{"compound": "gaseous RuH", "system": "name: ruthenium monohydride", "method": "PBE0-D3(BJ)//ωB97X-D3(BJ)", "remark": "not checked against measurements; a ground state's spin is unsure", "adiabatic ionization energy [eV]": 8.27}
{"compound": "dissociation of adsorbed CHNH into adsorbed HCN and H on Mo/Si-terminated tetragonal MoSi2(110)", "method": "rev-vdW-DF2", "remark": "not checked against measurements", "ΔE of reaction with adsorbates at infinite separation [eV]": 0.34}